{"compound": "amorphous oxide of In and Zn in the atomic ratio 1:5", "system": "O atom (bonded to 4 Zn; 2.79 Å from the defect) at interstitial H (charge -1; as H on metal; nearest metals In at 1.8 Å, Zn at 2.7 Å, In at 2.8 Å, Zn at 2.9 Å and Zn at 2.9 Å)", "method": "r2SCAN meta-GGA", "remark": "not checked against measurements; a learned potential made the glass; usually not the lowest form at this charge; includes a lasting rearrangement of the glass; without the cell's charged background, about 0.2 eV higher per unit of positive charge; with the core hole its sign may differ", "initial-state ΔBE(O 1s) vs. the O mean in the defect-free film [eV]": 0.01, "initial-state O 1s core-level binding energy shift relative to the same atom in the defect-free structure [eV]": 0.01}
{"compound": "amorphous Ga-Zn oxide (Ga:Zn = 2:1)", "system": "O atom (bonded to 2 Ga and 1 Zn; 3.17 Å from the defect) at interstitial H (charge -1; as a hydroxyl; nearest metals Zn at 2.3 Å, Ga at 2.5 Å, Ga at 3.1 Å, Zn at 3.4 Å and Ga at 3.4 Å)", "method": "r2SCAN meta-GGA", "remark": "not checked against measurements; a learned potential made the glass; metals trap two of the electrons; without the cell's charged background, about 0.2 eV higher per unit of positive charge; with the core hole its sign may differ", "initial-state ΔBE(O 1s) vs. the O mean in the defect-free film [eV]": -0.32, "initial-state O 1s core-level binding energy shift relative to the same atom in the defect-free structure [eV]": -0.07}
{"compound": "amorphous oxide with a metal composition of In:Ga:Zn = 5:1:3", "system": "O atom (bonded to 2 In and 2 Zn; 3.14 Å from the defect) at an O vacancy (charge 0; the missing O was bonded to 2 In and 2 Zn; nearest metals Zn at 1.6 Å, Zn at 1.7 Å, In at 2.0 Å, In at 2.3 Å and Ga at 3.3 Å)", "method": "r2SCAN meta-GGA", "remark": "not checked against measurements; a learned potential made the glass; the structure isn't a minimum in HSE06; with the core hole its sign may differ", "initial-state ΔBE(O 1s) vs. the O mean in the defect-free film [eV]": -0.01, "initial-state O 1s core-level binding energy shift relative to the same atom in the defect-free structure [eV]": 0.08}
{"compound": "amorphous In-Ga-Zn oxide (In:Ga:Zn = 10:1:1)", "system": "O atom (bonded to 4 In; 2.95 Å from the defect) at an O vacancy with one H 2.5 Å away (charge -1; as H on metal; the missing O was bonded to 2 In and 1 Ga; the metals nearest to the vacant site are In at 1.4 Å, Ga at 1.6 Å, In at 2.2 Å, In at 3.2 Å and In at 3.5 Å)", "method": "r2SCAN meta-GGA", "remark": "not checked against measurements; a learned potential made the glass; metals trap two of the electrons, and in HSE06 such forms are almost never as stable as charge +1; without the cell's charged background, about 0.2 eV higher per unit of positive charge; with the core hole its sign may differ", "initial-state ΔBE(O 1s) vs. the O mean in the defect-free film [eV]": 0.47, "initial-state O 1s core-level binding energy shift relative to the same atom in the defect-free structure [eV]": 0.20}
{"compound": "amorphous Ga-Zn oxide (Ga:Zn = 1:1)", "system": "O atom (bonded to 1 Ga and 2 Zn; 3.68 Å from the defect) at interstitial H (charge -1; as a hydroxyl; nearest metals Zn at 2.4 Å, Zn at 2.4 Å, Zn at 2.5 Å, Zn at 2.6 Å and Ga at 2.7 Å)", "method": "r2SCAN meta-GGA", "remark": "not checked against measurements; a learned potential made the glass; metals trap two of the electrons; includes a lasting rearrangement of the glass; without the cell's charged background, about 0.2 eV higher per unit of positive charge; with the core hole its sign may differ", "initial-state ΔBE(O 1s) vs. the O mean in the defect-free film [eV]": -0.76, "initial-state O 1s core-level binding energy shift relative to the same atom in the defect-free structure [eV]": -0.17}
{"compound": "amorphous oxide of In and Ga in the atomic ratio 1:1", "system": "O atom (neighbours Ga at 1.89 Å (which has 4 O), In at 2.09 Å (5 O), In at 2.22 Å (5 O), In at 2.30 Å (5 O); 2.52 Å from the defect) at an O vacancy holding one H (charge -1; as H on metal; the missing O was bonded to 1 In and 2 Ga; nearest metals Ga at 1.6 Å, Ga at 1.6 Å, In at 2.3 Å, In at 3.4 Å and Ga at 3.6 Å)", "method": "r2SCAN meta-GGA", "remark": "not checked against measurements; a learned potential made the glass; metals trap two of the electrons, and in HSE06 such forms are almost never as stable as charge +1; without the cell's charged background, about 0.2 eV higher per unit of positive charge; with the core hole its sign may differ", "initial-state ΔBE(O 1s) vs. the O mean in the defect-free film [eV]": 0.29, "initial-state O 1s core-level binding energy shift relative to the same atom in the defect-free structure [eV]": -0.51}
{"compound": "amorphous oxide of In and Zn in the atomic ratio 2:1", "system": "O atom (bonded to 2 In and 1 Zn; to 2 In and 2 Zn without the defect; 2.95 Å from the defect) at an O vacancy holding two H (charge +2; as one H on metal and a hydroxyl; the missing O was bonded to 3 In and 1 Zn; nearest metals In at 2.1 Å, In at 2.1 Å, In at 2.6 Å, Zn at 2.9 Å and In at 3.2 Å)", "method": "r2SCAN meta-GGA", "remark": "not checked against measurements; a learned potential made the glass; without the cell's charged background, about 0.2 eV higher per unit of positive charge; with the core hole its sign may differ", "initial-state ΔBE(O 1s) vs. the O mean in the defect-free film [eV]": -0.26, "initial-state O 1s core-level binding energy shift relative to the same atom in the defect-free structure [eV]": -0.17}
{"compound": "amorphous In-Ga-Zn oxide (In:Ga:Zn = 3:1:1)", "system": "O atom (bonded to 3 In and 1 Zn; 2.58 Å from the defect) at an O vacancy (charge +2; the missing O was bonded to 2 In, 1 Ga and 1 Zn; nearest metals Zn at 2.3 Å, In at 2.5 Å, In at 2.7 Å, Ga at 2.9 Å and In at 3.1 Å)", "method": "r2SCAN meta-GGA", "remark": "not checked against measurements; a learned potential made the glass; without the cell's charged background, about 0.2 eV higher per unit of positive charge; with the core hole its sign may differ", "initial-state ΔBE(O 1s) vs. the O mean in the defect-free film [eV]": 0.33, "initial-state O 1s core-level binding energy shift relative to the same atom in the defect-free structure [eV]": 0.27}
{"compound": "amorphous In-Zn oxide (In:Zn = 5:1)", "system": "O atom (bonded to 3 In; 3.88 Å from the defect) at an O vacancy (charge +2; the missing O was bonded to 2 In and 2 Zn; nearest metals Zn at 2.3 Å, In at 2.4 Å, In at 2.4 Å, Zn at 2.7 Å and In at 3.8 Å)", "method": "r2SCAN meta-GGA", "remark": "not checked against measurements; a learned potential made the glass; without the cell's charged background, about 0.2 eV higher per unit of positive charge; with the core hole its sign may differ", "initial-state ΔBE(O 1s) vs. the O mean in the defect-free film [eV]": -0.05, "initial-state O 1s core-level binding energy shift relative to the same atom in the defect-free structure [eV]": 0.46}
{"compound": "amorphous In-Ga-Zn oxide (In:Ga:Zn = 1:3:6)", "system": "O atom (bonded to 1 In, 1 Ga and 1 Zn; 2.95 Å from the defect) at an O vacancy with one H 3.6 Å away (charge -1; as H on metal; the missing O was bonded to 4 Zn; the metals nearest to the vacant site are Zn at 1.6 Å, In at 1.6 Å, Zn at 1.9 Å, Zn at 3.3 Å and Zn at 3.5 Å)", "method": "r2SCAN meta-GGA", "remark": "not checked against measurements; a learned potential made the glass; metals trap two of the electrons, and in HSE06 such forms are almost never as stable as charge +1; without the cell's charged background, about 0.2 eV higher per unit of positive charge; with the core hole its sign may differ", "initial-state ΔBE(O 1s) vs. the O mean in the defect-free film [eV]": 0.10, "initial-state O 1s core-level binding energy shift relative to the same atom in the defect-free structure [eV]": 0.05}
{"compound": "amorphous oxide with a metal composition of In:Ga:Zn = 1:4:1", "system": "O atom (bonded to 1 In, 2 Ga and 1 Zn; 2.58 Å from the defect) at an O vacancy holding one H (charge +1; as H on metal; the missing O was bonded to 1 In, 2 Ga and 1 Zn; nearest metals Ga at 1.8 Å, Zn at 2.1 Å, Ga at 2.3 Å, In at 2.4 Å and Ga at 3.5 Å)", "method": "r2SCAN meta-GGA", "remark": "not checked against measurements; a learned potential made the glass; without the cell's charged background, about 0.2 eV higher per unit of positive charge; with the core hole its sign may differ", "initial-state ΔBE(O 1s) vs. the O mean in the defect-free film [eV]": 0.42, "initial-state O 1s core-level binding energy shift relative to the same atom in the defect-free structure [eV]": 0.35}
{"compound": "amorphous oxide with a metal composition of In:Ga:Zn = 2:1:3", "system": "O atom (bonded to 3 In and 1 Ga; 2.60 Å from the defect) at an O vacancy holding one H (charge -1; as H on metal; the missing O was bonded to 3 In; nearest metals In at 2.1 Å, In at 2.6 Å, In at 2.6 Å, Ga at 2.6 Å and Ga at 3.1 Å)", "method": "r2SCAN meta-GGA", "remark": "not checked against measurements; a learned potential made the glass; the structure isn't a minimum in HSE06; it may ionize in a larger cell; metals trap two of the electrons, and in HSE06 such forms are almost never as stable as charge +1; without the cell's charged background, about 0.2 eV higher per unit of positive charge; with the core hole its sign may differ", "initial-state ΔBE(O 1s) vs. the O mean in the defect-free film [eV]": 0.05, "initial-state O 1s core-level binding energy shift relative to the same atom in the defect-free structure [eV]": 0.09}
{"compound": "amorphous In-Ga oxide (In:Ga = 1:2)", "system": "O atom (bonded to 2 In and 1 Ga; 2.77 Å from the defect) at an O vacancy holding one H (charge -1; as H on metal; the missing O was bonded to 2 Ga; nearest metals Ga at 1.4 Å, Ga at 1.7 Å, Ga at 2.6 Å, In at 2.9 Å and In at 3.5 Å)", "method": "r2SCAN meta-GGA", "remark": "not checked against measurements; a learned potential made the glass; metals trap two of the electrons, and in HSE06 such forms are almost never as stable as charge +1; without the cell's charged background, about 0.2 eV higher per unit of positive charge; with the core hole its sign may differ", "initial-state ΔBE(O 1s) vs. the O mean in the defect-free film [eV]": -0.53, "initial-state O 1s core-level binding energy shift relative to the same atom in the defect-free structure [eV]": -0.19}
{"compound": "amorphous oxide of In and Ga in the atomic ratio 2:1", "system": "O atom (bonded to 1 In and 3 Ga; 2.74 Å from the defect) at an O vacancy holding one H (charge +1; as H on metal; the missing O was bonded to 1 In and 2 Ga; nearest metals Ga at 1.9 Å, Ga at 2.5 Å, In at 2.6 Å, In at 2.9 Å and Ga at 3.6 Å)", "method": "r2SCAN meta-GGA", "remark": "not checked against measurements; a learned potential made the glass; without the cell's charged background, about 0.2 eV higher per unit of positive charge; with the core hole its sign may differ", "initial-state ΔBE(O 1s) vs. the O mean in the defect-free film [eV]": 0.82, "initial-state O 1s core-level binding energy shift relative to the same atom in the defect-free structure [eV]": 0.09}
{"compound": "amorphous oxide of Ga and Zn in the atomic ratio 1:5", "system": "O atom (bonded to 4 Zn; 3.47 Å from the defect) at interstitial H (charge -1; as H on metal; nearest metals Zn at 1.7 Å, Zn at 1.7 Å, Ga at 2.9 Å, Zn at 3.2 Å and Zn at 3.2 Å)", "method": "r2SCAN meta-GGA", "remark": "not checked against measurements; a learned potential made the glass; usually not the lowest form at this charge; without the cell's charged background, about 0.2 eV higher per unit of positive charge; with the core hole its sign may differ", "initial-state ΔBE(O 1s) vs. the O mean in the defect-free film [eV]": -0.16, "initial-state O 1s core-level binding energy shift relative to the same atom in the defect-free structure [eV]": -0.04}
{"compound": "amorphous oxide with a metal composition of In:Ga:Zn = 1:2:1", "system": "O atom (bonded to 2 Ga and 1 Zn; 3.43 Å from the defect) at an O vacancy (charge 0; the missing O was bonded to 1 In and 3 Ga; nearest metals Ga at 1.4 Å, In at 2.0 Å, Ga at 2.3 Å, Ga at 2.6 Å and Ga at 3.5 Å)", "method": "r2SCAN meta-GGA", "remark": "not checked against measurements; a learned potential made the glass; with the core hole its sign may differ", "initial-state ΔBE(O 1s) vs. the O mean in the defect-free film [eV]": 0.08, "initial-state O 1s core-level binding energy shift relative to the same atom in the defect-free structure [eV]": -0.36}
{"compound": "amorphous oxide with a metal composition of In:Ga:Zn = 3:1:2", "system": "O atom (bonded to 1 In, 1 Ga and 2 Zn; 3.44 Å from the defect) at an O vacancy (charge 0; the missing O was bonded to 3 In and 1 Ga; nearest metals In at 1.9 Å, In at 2.1 Å, In at 2.3 Å, Ga at 2.9 Å and Zn at 3.3 Å)", "method": "r2SCAN meta-GGA", "remark": "not checked against measurements; a learned potential made the glass; with the core hole its sign may differ", "initial-state ΔBE(O 1s) vs. the O mean in the defect-free film [eV]": 0.60, "initial-state O 1s core-level binding energy shift relative to the same atom in the defect-free structure [eV]": 0.02}
{"compound": "amorphous oxide with a metal composition of In:Ga:Zn = 4:1:1", "system": "O atom (bonded to 2 In and 1 Zn; 3.99 Å from the defect) at an O vacancy (charge +2; the missing O was bonded to 4 In; nearest metals In at 2.2 Å, In at 2.5 Å, In at 2.5 Å, In at 2.6 Å and In at 3.1 Å)", "method": "r2SCAN meta-GGA", "remark": "not checked against measurements; a learned potential made the glass; without the cell's charged background, about 0.2 eV higher per unit of positive charge; with the core hole its sign may differ", "initial-state ΔBE(O 1s) vs. the O mean in the defect-free film [eV]": 0.01, "initial-state O 1s core-level binding energy shift relative to the same atom in the defect-free structure [eV]": 0.38}
{"compound": "amorphous In-Ga-Zn oxide (In:Ga:Zn = 3:2:1)", "system": "O atom (bonded to 2 In and 2 Ga; 3.29 Å from the defect) at interstitial H (charge -1; as H on metal; nearest metals In at 1.8 Å, In at 2.2 Å, Ga at 3.0 Å, Zn at 3.6 Å and In at 3.7 Å)", "method": "r2SCAN meta-GGA", "remark": "not checked against measurements; a learned potential made the glass; usually not the lowest form at this charge; includes a lasting rearrangement of the glass; without the cell's charged background, about 0.2 eV higher per unit of positive charge; with the core hole its sign may differ", "initial-state ΔBE(O 1s) vs. the O mean in the defect-free film [eV]": 0.53, "initial-state O 1s core-level binding energy shift relative to the same atom in the defect-free structure [eV]": 0.24}
{"compound": "a-In2O3", "system": "O atom (bonded to 4 In; 3.03 Å from the defect) at interstitial H (charge -1; as a hydroxyl; nearest metals In at 2.5 Å, In at 2.7 Å, In at 2.8 Å, In at 2.9 Å and In at 2.9 Å)", "method": "r2SCAN meta-GGA", "remark": "not checked against measurements; a learned potential made the glass; it may ionize in a larger cell; metals trap two of the electrons, and in HSE06 such forms are almost never as stable as charge +1; includes a lasting rearrangement of the glass; without the cell's charged background, about 0.2 eV higher per unit of positive charge; with the core hole its sign may differ", "initial-state ΔBE(O 1s) vs. the O mean in the defect-free film [eV]": 0.49, "initial-state O 1s core-level binding energy shift relative to the same atom in the defect-free structure [eV]": 0.22}
{"compound": "amorphous Ga-Zn oxide (Ga:Zn = 5:1)", "system": "O atom (bonded to 3 Ga; 3.57 Å from the defect) at interstitial H (charge +1; as a hydroxyl; nearest metals Ga at 2.3 Å, Zn at 2.3 Å, Ga at 2.7 Å, Ga at 3.0 Å and Ga at 3.6 Å)", "method": "r2SCAN meta-GGA", "remark": "not checked against measurements; a learned potential made the glass; without the cell's charged background, about 0.2 eV higher per unit of positive charge; with the core hole its sign may differ", "initial-state ΔBE(O 1s) vs. the O mean in the defect-free film [eV]": 0.49, "initial-state O 1s core-level binding energy shift relative to the same atom in the defect-free structure [eV]": -0.09}
{"compound": "amorphous In-Ga-Zn oxide (In:Ga:Zn = 2:3:1)", "system": "O atom (bonded to 2 In and 1 Ga; 2.94 Å from the defect) at an O vacancy holding two H (charge 0; as two H on metals; the missing O was bonded to 2 In and 2 Ga; nearest metals Ga at 2.2 Å, In at 2.3 Å, In at 2.4 Å, Ga at 2.5 Å and In at 3.4 Å)", "method": "r2SCAN meta-GGA", "remark": "not checked against measurements; a learned potential made the glass; with the core hole its sign may differ", "initial-state ΔBE(O 1s) vs. the O mean in the defect-free film [eV]": -0.25, "initial-state O 1s core-level binding energy shift relative to the same atom in the defect-free structure [eV]": -0.22}
{"compound": "amorphous In-Ga oxide (In:Ga = 1:5)", "system": "O atom (bonded to 1 In and 2 Ga; 2.50 Å from the defect) at an O vacancy (charge +2; the missing O was bonded to 3 Ga; nearest metals Ga at 1.9 Å, Ga at 2.2 Å, Ga at 2.8 Å, Ga at 3.0 Å and Ga at 3.3 Å)", "method": "r2SCAN meta-GGA", "remark": "not checked against measurements; a learned potential made the glass; includes a lasting rearrangement of the glass; without the cell's charged background, about 0.2 eV higher per unit of positive charge; with the core hole its sign may differ", "initial-state ΔBE(O 1s) vs. the O mean in the defect-free film [eV]": -0.75, "initial-state O 1s core-level binding energy shift relative to the same atom in the defect-free structure [eV]": -0.59}
{"compound": "amorphous oxide with a metal composition of In:Ga:Zn = 1:1:2", "system": "O atom (bonded to 1 In, 1 Ga and 1 Zn; 3.65 Å from the defect) at an O vacancy (charge +2; the missing O was bonded to 2 In and 1 Ga; nearest metals In at 2.3 Å, In at 2.3 Å, Ga at 3.2 Å, Ga at 3.3 Å and Ga at 3.3 Å)", "method": "r2SCAN meta-GGA", "remark": "not checked against measurements; a learned potential made the glass; includes a lasting rearrangement of the glass; without the cell's charged background, about 0.2 eV higher per unit of positive charge; with the core hole its sign may differ", "initial-state ΔBE(O 1s) vs. the O mean in the defect-free film [eV]": -0.17, "initial-state O 1s core-level binding energy shift relative to the same atom in the defect-free structure [eV]": -0.28}